DFT results

[DFT (PBEsol)] nickel disilicide (Fm-3m), randomly distributed substitutional Cl on Si sites, Si-site fraction 18%, overall site fraction 12.1/100 (remark: the lattice partly rebuilt itself on relaxing; a cell changed shape, which a film might not allow): typical Cl–Cl nearest-neighbor distance = 3.01 Å, typical interatomic distance from chlorine to the closest nickel atom = 2.26 Å, typical interatomic distance from chlorine to the closest silicon atom = 2.39 Å, typical Ni–Ni nearest-neighbor distance = 3.55 Å, typical interatomic distance from nickel to the closest silicon atom = 2.26 Å, typical Si–Si nearest-neighbor distance = 2.54 Å